Simulation summary

Compound, Symmetry, System, Theory, Remark, Result
AlCl adsorbed on Rh(100), -, supercell area of 1.16 nm², RPBE//rev-vdW-DF2, "not checked against measurements; a forced packing, past saturation", "ΔE_ads per adsorbate (mean, 13.8 nm^-2, negative = exothermic) -1.78 eV"
a 3-atom Sb cluster on bare TiC(100), -, "lowest form found, unreacted with the surface", DFT (PBEsol), the same calculation in r2SCAN+rVV10 missed its lab check, "E_b = [n E_adatom/slab − E_cluster/slab − (n − 1) E_slab]/n 0.50 eV; energy cost of splitting off one atom as an isolated adatom 0.48 eV; average binding energy per atom of the supported cluster, free-atom reference (positive = bound) 3.54 eV"
gas-phase ion-pair formation e⁻ + GaMe(NEt2) → Ga(NEt2)⁺ + CH3⁻ + e⁻, -, -, CCSD(T)//ωB97X-D3(BJ), not checked against measurements, thermochemical onset at 0 K 8.39 eV
"OH/H-terminated Ge(100)-(2×1), one of each per dimer, with all OH groups on the same side of the dimer row", -, "reaction O-H* + MgCp2 → O-Mg(C5H5)* + CpH (first ligand exchange), 1.28 nm² supercell", r²SCAN+rVV10, -, "zero-point energy correction to the activation energy from the adsorbed state -0.10 eV; zero-point vibrational contribution to the energy of the activated complex, relative to the separated reactants -0.10 eV; ZPE(adsorbed state before reaction) − ZPE(separated reactants) 0.00 eV; ΔZPE of reaction (separated reactants → separated products) -0.01 eV"
4H-carborundum, -, "Ru at the Si position, 4H polytype, charge -1, spin 1/2, on the hexagonal site of Si, about Cs symmetry, nucleus: Si with 4 C at 1.86 to 1.90 Å, 3.09 Å from the atom with the most spin", r²SCAN on HSE06 geometries, the isotropic part lacks core polarization, ²⁹Si Fermi contact term -22.1 MHz; anisotropic part b of the silicon-29 hyperfine interaction (where A∥ = a + 2b) -1.48 MHz
a-InGaZnO4 obtained at a quenching rate of 3 K ps⁻¹, -, "O atom (bonded to 2 In and 1 Zn; 3.64 Å from the defect) at an O vacancy with one H 2.3 Å away (charge -1; as H on metal; the missing O was bonded to 2 In and 1 Ga; the metals nearest to the vacant site are Ga at 1.4 Å, In at 1.8 Å, In at 2.2 Å, Ga at 3.3 Å and Zn at 3.5 Å)", DFT (r2SCAN), "such values missed their lab check; a learned potential made the glass; metals trap two of the electrons, and in HSE06 such forms are almost never as stable as charge +1", oxygen-17 quadrupolar coupling C_Q 4.36 MHz; electric field gradient asymmetry parameter 0.78
oxygen in-diffusion at Ru(10-11), -, "θ_O = 4.5 nm⁻² (3 atoms/cell), least-bound adatom, IS: lowest on-surface minimum, FS: lowest subsurface minimum at depth ≤ 2.15 Å, rest of the adlayer still adsorbed", RPBE on rescaled rev-vdW-DF2 geometries, not checked against measurements, "E_a (overall, without ZPE) 3.08 eV"
H* on Mo(321) with 1.2 pre-adsorbed C6H6* per nm², -, supercell area of 1.67 nm², rev-vdW-DF2, -, Bader charge on the adsorbate (net) -0.47 e; adsorbate-induced work function change 0.04 eV; wavenumber of the stiffest harmonic adsorbate mode 1254 cm-1
monoclinic hafnium dioxide, -, "pair made of F at the O position and Ti at the Hf position, net charge +1, at the O lattice position having 3 Hf atoms 2.04 to 2.14 Å away", DFT (r2SCAN), -, Bader charge of one O atom 3.5 Å from the defect center -1.35 e; Bader charge of one Hf atom 4.3 Å from the defect center 2.65 e; Bader charge of one O atom 5.2 Å from the defect center -1.34 e
amorphous In-Ga-Zn-O (In:Ga:Zn = 1:1:2), -, "O atom (bonded to 2 In, 1 Ga and 1 Zn; 2.99 Å from the defect) at an O vacancy with one H 3.1 Å away (charge -1; as H on metal; the missing O was bonded to 1 In, 1 Ga and 2 Zn; the metals nearest to the vacant site are In at 1.7 Å, In at 2.1 Å, Zn at 2.2 Å, Ga at 2.7 Å and Zn at 3.2 Å)", DFT (r2SCAN), "not checked against measurements; a learned potential made the glass; metals trap two of the electrons, and in HSE06 such forms are almost never as stable as charge +1; includes a lasting rearrangement of the glass; without the cell's charged background, about 0.2 eV higher per unit of positive charge; with the core hole its sign may differ", initial-state O 1s binding energy relative to the average for oxygen in the defect-free film 0.07 eV; initial-state chemical shift of the O 1s XPS binding energy from the same atom's defect-free value 0.29 eV
Si2N2O (disilicon dinitride oxide), "Cmc2_1, #36", "pair made of a N antisite on the O site and a N antisite on the O site, charge state +2", DFT (r2SCAN), -, Bader charge of one N atom 0.0 Å from the defect center -0.84 e; Bader charge of one N atom 1.3 Å from the defect center -0.90 e; mean Bader charge on 2 Si atoms at 2.0 Å from the defect centre 3.05 e; mean Bader charge on 2 N atoms at 2.5 Å from the defect centre -2.30 e; mean Bader charge on 2 Si atoms at 2.7 Å from the defect centre 3.05 e; mean Bader charge on 2 N atoms at 2.7 Å from the defect centre -2.27 e
one extra Au atom in organosilicate glass (SiCOH) with a 1:1 methyl:Si ratio, -, "for q = 0, averaged over cells with only the lowest-energy site of each counted", DFT (r2SCAN), not checked against measurements; the glass is a bond-switching model, solution energy referenced to bulk Au 2.81 eV; E_sol vs. isolated Au atom -0.62 eV
"rupture of the Hf-O bond in Hf(OH)3-OAl(OH)2(H2O), a doped or mixed HfO2 cluster model, by HCl (aq)", -, "1 M pre-complexed etchant, +3 explicit H2O, direct reaction, no adduct formed", PBE0-D3(BJ)/SMD//B3LYP-D4, "this method missed its lab check; the change with temperature is unreliable; the metal has fewer neighbors than in many solids, so may react far more easily than its film; the metal may hold too few waters; ωB97M-V's barriers on metals are below measured ones; forms with a further bridge, which can be much lower, were left out", log10 of the Eyring rate constant per bond (s⁻¹) at 80 °C and 1 M preassociated etchant 3.2
reaction Cu(Me-amd)* → Cu* + Me-amd* on Al/Cu-terminated θ-CuAl2(101), -, "Me-amd: N,N'-dimethylacetamidinate", harmonic transition-state theory on rev-vdW-DF2, this method missed its lab check on barriers, "log10(k_1/s⁻¹), forward step, T = 200 °C 8.1; log10(k_1/s⁻¹), forward step, T = 300 °C 8.8; log10(k_1/s⁻¹), forward step, T = 400 °C 9.3; log10 of the reverse reaction rate per site in s⁻¹ at unit coverages and 300 °C 10.0; common logarithm of the reaction probability per molecule striking the surface from the gas at 300 °C 0.0"
InAl3P4, P-43m, "Zn on Al's site, an ordered alloy", r²SCAN with HSE06 band edges, a charge may not be stable; the host's gap may be too narrow; this method missed its lab check, transition level ε(1+/0) measured from the VBM 0.18 eV; transition level ε(1+/0) measured down from the CBM 2.22 eV
silicon dangling bond with back bonds to two oxygen atoms and one silicon atom near the interface of SiO2 with Si0.75Ge0.25(110) strained to match the silicon lattice, -, "1.4 Å into the amorphous SiO2 from interface 1, total charge 0, reaction: Si-H + HCl → Si-Cl + H2", r²SCAN+rVV10 + transition-state theory with a kT/h prefactor, one path at one site in one model; not checked against measurements, log10 of the zero-point-energy-corrected forward reaction frequency in Hz (s⁻¹) at 125 °C -2.3; log10 of the zero-point-energy-corrected forward reaction frequency in Hz (s⁻¹) at 400 °C 4.1
gas-phase dissociation HfCp(NMe2) → Hf(NMe2) + Cp, -, -, CCSD(T)//ωB97X-D3(BJ), not checked against measurements, 0 K bond dissociation energy 4.17 eV
gaseous TaCl4(OSiMe3), -, name: tetrachloro(trimethylsiloxo)tantalum, G0W0@ωB97X-D3(BJ)//ωB97X-D3(BJ), not checked against measurements, "binding energy of occupied level 13, counted from the highest, with levels of like energy grouped 14.1 eV; binding energy of occupied level 14, counted from the highest, with levels of like energy grouped 14.6 eV; binding energy of occupied level 15, counted from the highest, with levels of like energy grouped 14.7 eV; binding energy of occupied level 16, counted from the highest, with levels of like energy grouped 15.1 eV; binding energy of occupied level 17, counted from the highest, with levels of like energy grouped 15.4 eV; binding energy of occupied level 18, counted from the highest, with levels of like energy grouped 17.8 eV"
amorphous In-Ga-Zn-O (In:Ga:Zn = 10:1:1), -, "O atom (bonded to 3 In; to 4 In without the defect; 2.38 Å from the defect) at an O vacancy holding one H (charge +1; as H on metal; the missing O was bonded to 4 In; nearest metals In at 2.0 Å, In at 2.5 Å, In at 2.6 Å, In at 3.4 Å and In at 4.2 Å)", HSE06 on r²SCAN geometries, such values missed their lab check; a learned potential made the glass, oxygen-17 quadrupolar coupling C_Q 6.65 MHz
pristine (010) facet of Pnma NiSi (smallest lattice constant b), -, "C atom (bonded to H and 2 C, and to Si of the surface; one of 2 alike) of intact adsorbed CoCp(CO)2, at a coverage of 0.89/nm²", r²SCAN ΔSCF on r²SCAN+rVV10 geometries, "its lab check passed, but had no case like this; the thin slab distorts; the surface is metastable, as it has a lower form; partly dissociated, with a bond stretched by over 18%", "C 1s core-level binding energy (CLBE, Fermi-level reference, aligned to one measured peak) 283.80 eV"
Cu single atom on free-standing 1L 1T-PtSe2 with one V_Pt, -, -, HSE06+rVV10 on r²SCAN+rVV10 geometries, "not checked against measurements; may not be converged; a trap on the path costs more to leave; from below, a trap on the path costs more to leave; leaving the opening costs more", "energy barrier for penetration through the sheet from below, measured from the landing site 1.13 eV"
amorphous In-Ga-O with In:Ga = 1:5, -, "Ga atom (bonded to 5 O; 3.56 Å from the defect) at an O vacancy (charge +2; the missing O was bonded to 3 Ga; nearest metals Ga at 1.6 Å, Ga at 2.4 Å, Ga at 3.1 Å, In at 3.3 Å and Ga at 3.6 Å)", DFT (r2SCAN), "not checked against measurements; a learned potential made the glass; includes a lasting rearrangement of the glass; without the cell's charged background, about 0.2 eV higher per unit of positive charge; with the core hole its sign may differ", initial-state Ga 1s binding energy relative to the average for gallium in the defect-free film 0.08 eV; initial-state chemical shift of the Ga 1s XPS binding energy from the same atom's defect-free value -0.07 eV
bare Ir(111), -, "band of the symmetric N-C stretch of CH3 bonded to N (4 modes per cell) at the reacting site after the step Hf(NMe2)4 → Hf(NMe2)3* + NMe2*, 1.0 nm² cell", r²SCAN+rVV10, not checked against measurements; the product may have lower forms, per-cell infrared absorption intensity for light polarized normal to the surface 50 km/mol
SiGe (F-43m) with Pb on 1.56% of the Ge sites (3.7×10²⁰ cm⁻³), -, "ordered alloy, periodic array of neutral dopants, at the undoped r2SCAN lattice, no spin-orbit coupling", HSE06 on r²SCAN geometries, not checked against measurements, impurity potential seen by electrons 0.04 eV from E_C at a crystal momentum transfer of 0.57 Å⁻¹ (rms matrix element × V_cell) 2 eV Å³